First-principles data

| crystal | case | method | remark | stable charge with the Fermi level at the VBM of 4H-SiC [e] | stable charge with the Fermi level at the CBM of 4H-SiC [e] |
|---|---|---|---|---|---|
| P_Si–H complex near the interface between SiO2 and the polar faces of 4H-SiC | 3.2 Å deep in 4H-SiC, interface 1, Si-face (0001) 4H-SiC/SiO2 | DFT-HSE06 | one site in one model; shallow levels aren't counted; the passivant doesn't stay bonded at the defect | 2 | 0.00 |